{"compound": "diamond cubic silicon", "space_group": "Fd-3m, cubic", "system": "F-O pair (F_i–O_i), charge -1, atom: F with 1 Si at 1.84 Å and 1 O at 2.38 Å, part of the defect", "method": "r2SCAN ΔSCF", "remark": "such values missed their lab check, which had only other elements; one k-point can split like atoms by about 0.3 eV", "F 1s BE shift referenced to the F_i defect with charge +1 [eV]": -4.37, "F 1s BE shift due to initial-state effects, relative to the F_i defect at q = +1 [eV]": -3.86, "final-state contribution to the F 1s core-level shift relative to interstitial F in charge state +1 [eV]": -0.51}
{"compound": "β-Ga2O3 (C2/m) with substitutional La_Ga at a concentration of 1.6×10²¹ cm⁻³ (4.17% of Ga sites)", "system": "neutral dopant in a periodic supercell, site coordinated by 6 O, undoped r2SCAN lattice parameters, Cs site symmetry, without SOC", "method": "TASK on r2SCAN geometries", "remark": "not checked against measurements", "computed mean in-gap impurity-band position ⟨EIB⟩ − E_VBM [eV]": 0.16, "computed minimum energy E_min of the impurity-derived gap states (vs. VBM) [eV]": 0.10, "computed top of the impurity band in the band gap, measured from the valence band maximum [eV]": 0.22, "occupied fraction of the impurity-derived gap states [%]": 100, "fraction of the in-gap impurity band localized on La [%]": 7, "contribution of the atoms neighboring La to the in-gap impurity band [%]": 55}
{"compound": "amorphous In-Ga-Zn oxide (In:Ga:Zn = 1:1:4)", "system": "O atom (neighbours Ga at 1.83 Å (which has 4 O), Zn at 1.95 Å (4 O), Zn at 2.11 Å (5 O); 2.41 Å from the defect) with the most spin in its sphere at interstitial H (charge 0; as H on metal; nearest metals Zn at 1.7 Å, Zn at 1.8 Å, Ga at 3.1 Å, Ga at 3.2 Å and Zn at 3.7 Å)", "method": "HSE06 on r2SCAN geometries", "remark": "a learned potential made the glass; the structure isn't a minimum in HSE06; this form is never the stable one in HSE06", "¹⁷O a_iso [MHz]": -33.0, "¹⁷O hyperfine coupling Axx (smallest-magnitude principal value) [MHz]": 7.0, "¹⁷O hyperfine tensor eigenvalue of second-largest magnitude [MHz]": 8.0, "principal ¹⁷O hyperfine coupling constant of largest magnitude [MHz]": -113}
{"compound": "a-HfO2 with an OH site density of 6.7 sites/nm²", "system": "reaction O-H* + Ru(EtCp)2 → O-Ru(EtCp)* + EtCpH (Ru(EtCp)2 = bis(ethylcyclopentadienyl)ruthenium) at a full inhibitor layer of acetylacetone (enol) (bound by Hacac + OH* → C5H7O2* + H2O; 3.3 per nm²), less one molecule per cell,, surface cell area 1.19 nm², p = 10 Pa", "method": "transition-state theory on HSE06-D3(BJ)//r2SCAN+rVV10", "remark": "not checked against measurements; a higher saddle may lie on the way; from a constrained structure, not a true saddle; one patch of a glass that a learned potential made; with estimated vibrations", "log10 kr (reverse reaction, kr in s⁻¹) at 250 °C": 7.9, "log10 of the reactive sticking coefficient at 250 °C": -30.5}
{"compound": "a Si dangling bond (backed by two Si and one O) near the interface of HfO2/SiO2 on Si(001)", "system": "0.6 Å into the Si from interface 1, the upper (001) face of Si against SiO2, total charge 0, reaction: Si-H + H2O → Si-OH + H2", "method": "HISS + transition-state theory with a kT/h prefactor", "remark": "one path at one site in one model; the products have a lower arrangement; not checked against measurements", "log10(k_rev/s⁻¹) with zero-point energy correction at 125 °C": -9.9, "log10(k_rev/s⁻¹) with zero-point energy correction at 400 °C": -0.4}
{"compound": "the aqueous cleavage of the Al-O bond of Al(OH)2(H2O)-OSi(OH)3 (a cluster model of a silicate of Al) by oxalic acid", "system": "3 further explicit waters, etchant at 1 mol/L, a path on which the metal first binds the new group", "method": "LC-ωPBE-D3(BJ)/SMD//B3LYP-D4", "remark": "this method missed its lab check; the metal has fewer neighbors than in many solids, so may react far more easily than its film; the metal may hold too few waters; ωB97M-V's barriers on metals are below measured ones; forms with a further bridge, which can be much lower, were left out", "largest free energy barrier at 25 °C measured from the reactants or any preceding minimum [kJ mol⁻¹]": 57.2, "per-bond log10 TST rate (rate in s⁻¹) for 1 M etchant at T = 25 °C": 2.8}
{"compound": "reaction [Mo(OH)4(H2O)2] + Cl⁻ + H⁺ ⇌ [MoCl(OH)3(H2O)2] + H2O in aqueous solution", "method": "PBE0-D3(BJ)/SMD//B3LYP-D4 with 12 explicit outer waters", "remark": "not checked against measurements, and ωB97M-V/SMD's mean absolute error on binding constants is 1.8 log units", "base-10 logarithm of the equilibrium constant at 25 °C": 3.3}
{"compound": "(001)-oriented polar orthorhombic Hf0.5Zr0.5O2 (space group Pca2_1) between short-circuited titanium-terminated TiN(111) electrodes", "system": "8 cation planes thick, ordered alloy, rock-salt TiN strained to fit the film, abrupt single-domain model, polarization counted from cubic fluorite, with Ti in place of all the outermost cations at its top interface, at the top electrode", "method": "r2SCAN+rVV10", "remark": "this method missed its lab check; sensitive to spin; includes any change in the interface's bonding", "n-type SBH difference between polarization states (away from minus toward the electrode) [eV]": 0.65, "change in electron barrier height on polarisation reversal (away from the electrode minus towards it, rescaled to a thick film) [eV]": 0.76, "effective screening length of the electrodes [Å]": 0.061}
{"compound": "gas-phase CHI3 fragmenting into CHI2 and atomic iodine", "method": "r2SCAN-D4//ωB97X-D3(BJ)", "remark": "not checked against measurements", "BDE at 0 K [eV]": 1.69}
{"compound": "single Cu adatom on the W_0.75Sb_0.25 top layer of W(110)", "method": "RPBE", "remark": "the same calculation in r2SCAN+rVV10 missed its lab check on metal adatoms; the added element's arrangement is assumed", "E_ads (vs. isolated atom, negative = bound) [eV]": -2.619}
{"compound": "MoSi2-type Au2Al", "space_group": "I4/mmm, tetragonal", "system": "after r2SCAN structural relaxation", "method": "HSE06", "remark": "the lattice has imaginary phonons at 295 K in one or more functionals", "vF (Fermi-surface average) [×10⁵ m/s]": 14.1}
{"compound": "I transfer from adsorbed cyclo[CH(SiI2)CHCHCHCH] to the Si-terminated PtSi(011) surface (indexed with b < a < c) to form adsorbed cyclo[CH(SiI)CHCHCHCH]", "method": "r2SCAN+rVV10//rev-vdW-DF2", "remark": "the same calculation in rev-vdW-DF2 missed its lab check", "activation barrier relative to the adsorbed reactant [eV]": 0.47}